CH2CHC/Al3Sc(111) with mixed Al/Sc termination | rev-vdW-DF2 (remark: this method missed its lab check) | formation energy referenced to gas-phase CH4 and H2 3.35 eV
amorphous oxide of In and Ga in the atomic ratio 3:1, O atom (bonded to 3 In; to 4 In without the defect; 2.53 Å from the defect) at an O vacancy holding one H (charge -1; as H on metal; the missing O was bonded to 3 In and 1 Ga; nearest metals Ga at 1.6 Å, In at 2.3 Å, In at 2.6 Å, In at 3.0 Å and In at 3.6 Å) | LAK on r2SCAN geometries (remark: such values missed their lab check; a learned potential made the glass; it may ionize in a larger cell; metals trap two of the electrons, and in HSE06 such forms are almost never as stable as charge +1) | C_Q(¹⁷O) 3.63 MHz
gas-phase dissociative electron attachment e⁻ + MoEtCl3 → MoEtCl2 + Cl⁻ | r2SCAN-D4//ωB97X-D3(BJ) (remark: not checked against measurements) | Eth (thermochemical, 0 K) 0.39 eV
amorphous indium gallium zinc oxide with an atomic ratio of In:Ga:Zn = 5:1:6, O atom (bonded to 2 In and 1 Zn; 3.00 Å from the defect) at interstitial H (charge +1; as a hydroxyl; nearest metals Zn at 2.6 Å, In at 2.7 Å, In at 2.7 Å, In at 2.9 Å and Zn at 2.9 Å) | LAK on r2SCAN geometries (remark: such values missed their lab check; a learned potential made the glass) | C_Q(¹⁷O) 3.71 MHz
Te-substitutional Bi in freestanding ML 2H-MoTe2 | r2SCAN+rVV10 | favoured charge state q for EF in the middle of the gap -1 e
amorphous indium gallium zinc oxide with an atomic ratio of In:Ga:Zn = 3:1:1, O atom (bonded to 3 In and 1 Zn; 3.65 Å from the defect) at interstitial H (charge +1; as a hydroxyl; nearest metals In at 2.6 Å, In at 2.7 Å, Zn at 2.9 Å, In at 2.9 Å and In at 3.1 Å) | r2SCAN (remark: not checked against measurements; a learned potential made the glass; without the cell's charged background, about 0.2 eV higher per unit of positive charge; with the core hole its sign may differ) | initial-state O 1s binding energy relative to the average for oxygen in the defect-free film -0.65 eV | initial-state O 1s core-level shift (CLS) from the same atom's binding energy in the pristine structure 0.09 eV
conversion of surface-bound NH3 to surface-bound NH2 and one H adatom on Rh(111) with acac preadsorbed at an areal density of 1.9 nm⁻², 1.57 nm² cell, acac: acetylacetonate | optB88-vdW//rev-vdW-DF2 (remark: not checked against measurements) | reaction energy with each species adsorbed separately 0.39 eV
diamond cubic Si in Fd-3m, Co on Si's site, charge 0, spin 1/2, about C3v symmetry, nucleus: Si with 4 Si at 2.35 to 2.36 Å, 5.91 Å from the atom with the most spin, mean of 3 alike | HSE06 (remark: not fully relaxed; may be spin-contaminated; the isotropic part lacks core polarization) | ²⁹Si Fermi contact term -13.1 MHz | anisotropic part b of the silicon-29 hyperfine interaction (where A∥ = a + 2b) -1.82 MHz
gaseous Ru(allyl)I(CO), name: (allyl)(carbonyl)iodoruthenium | ωB97X-D3(BJ) | shortest distance from the central ruthenium atom to a ligand carbon atom 1.788 Å | longest Ru–C distance from the central atom to a ligand 2.139 Å | Ru-I internuclear distance 2.546 Å | angle C-Ru-I 100 ° | C-Ru-allyl angle 97 degrees | I-Ru-allyl angle 163 degrees
Al(111)/w-Zn0.67Mg0.33O(0001)/Al(111) capacitor in short circuit, 8 cation planes thick, ordered alloy with zigzag chains of the rarer cation, fcc Al strained to fit the film, single domain, planes counted from the interface that the polarization points away from | r2SCAN+rVV10 (remark: not checked against measurements; an electrode reconstructed; an interface reacted) | Bader charge averaged over the cations in cation plane 7 1.05 e | Bader charge averaged over the cations in cation plane 8 0.63 e
gaseous CHCl2Br, name: bromodichloromethane | r2SCAN-D4//ωB97X-D3(BJ) | AIE 10.30 eV
4H-SiC in P63mc, Zn on Si's site, 4H polytype, hexagonal (h) Si site, charge -2, no free-carrier scattering, 1e20 defects/cm³ | HSE06 (partly with r2SCAN force constants) + T-matrix and Boltzmann transport (remark: the same calculation in r2SCAN missed its lab check on dopants that give free carriers; the defect's scattering is probably a little low; from a small supercell, whose images affect the defect strongly) | average inverse relaxation time for phonon-defect scattering at 2 THz 0.23 ns⁻¹ | average inverse relaxation time for phonon-defect scattering at 3 THz 2.0 ns⁻¹ | average inverse relaxation time for phonon-defect scattering at 4 THz 16 ns⁻¹ | average inverse relaxation time for phonon-defect scattering at 6 THz 270 ns⁻¹ | average inverse relaxation time for phonon-defect scattering at 8 THz 73 ns⁻¹ | average inverse relaxation time for phonon-defect scattering at 12 THz 89 ns⁻¹
Hf(NEtMe)4 adsorbed on amorphous HfO2 with 6.7 OH per nm², coverage 0.42 per nm², intact | HSE06-D3//r2SCAN+rVV10 (remark: not checked against measurements; partly dissociated, with a bond stretched by over 18%; one small patch, and a learned potential made the glass; at best metastable, as a reacted form is lower in r2SCAN+rVV10) | ΔE_ads (negative means binding) -2.07 eV
amorphous Al2O3 with 7.2 OH per nm², reaction O-H* + Mo(NMe2)4 → O-Mo(NMe2)3* + HNMe2 (Mo(NMe2)4 = tetrakis(dimethylamido)molybdenum) at a full inhibitor layer of bis(dimethylamino)dimethylsilane (bound by SiMe2(NMe2)2 + H* → SiC4H12N* + C2H7N; 1.8 per nm²), 1.11 nm² cell | r2SCAN+rVV10 (remark: not checked against measurements; its electronic state is in doubt; one patch of a glass that a learned potential made; the slab has a lower form) | ΔE, separated reactants → adsorbed products 0.02 eV
wurtzite GaN with Sc on 25% of the cation sites, with the dopants filling adjacent basal planes in turn, stress-free, Ga36Sc12N48 cell, uniform polarization reversal through the layered hexagonal structure | r2SCAN+rVV10 (remark: not checked against measurements) | polarisation switching barrier 311.5 meV per formula unit | total energy change on polarization reversal with the dopant configuration frozen 0.0 meV per formula unit
CH3C(O)2CHC(CH3)O + O → CH3C(O)2CHC(CH2)O + OH reaction with all species adsorbed on Ru(10-11) | rev-vdW-DF2 (remark: this method missed its lab check; the barrier may be too low, as DFT didn't follow the whole path) | activation energy Ea (reference: reactants adsorbed separately) 1.21 eV